CdI2-type vanadium diiodide, -1.5% uniaxial deformation along [1-100]
functional: rVV10
volume: 32.1 Å^3/atom